Computed values

With PBE+D3(BJ), we obtain for a sheet of Sn2Ge2SeS7 (remark: doubtful) a VBM depth below vacuum of 6.41 eV.
With HSE06+D4, we obtain for ZnHg2S2Se (11-20) in P3m1 (thickness t = 10.4 Å) a VBM depth below vacuum of 6.07 eV.